DFT results

formula & symmetry & system & method & calculated band gap [eV] \\
\hline
Fe3B & I-42m & -3.6% biaxial strain in the (100) plane & HSE06 & 0.00 \\
C$_{8}$H$_{2}$F$_{4}$S$_{4}$ & C2/m, monoclinic & under 4.5 GPa pressure & HSEsol & 2.67 \\